{"compound": "a shorted capacitor of polar (Pca21) Hf0.5Zr0.5O2 (001) between O-ended RuO2(100) electrodes", "system": "8 cation planes thick, ordered alloy, rutile RuO2 strained to fit the film, abrupt single-domain model, polarization counted from cubic fluorite, with 1 O added for each outermost cation at its top interface, polarized away from the top interface, at the interface that the polarization points toward", "method": "r2SCAN+rVV10", "remark": "not checked against measurements; the film reconstructed here", "interfacial Zr–O contact density (Zr in the film, O in the electrode) [per nm²]": 6.3, "minimum distance between Zr in the film and O in the electrode [angstrom]": 2.04, "avg. contact length, film Zr to electrode O [angstrom]": 2.22, "interfacial Hf–Ru contact density (Hf in the film, Ru in the electrode) [per nm²]": 6.3, "minimum distance between Hf in the film and Ru in the electrode [angstrom]": 2.68, "avg. contact length, film Hf to electrode Ru [angstrom]": 3.22}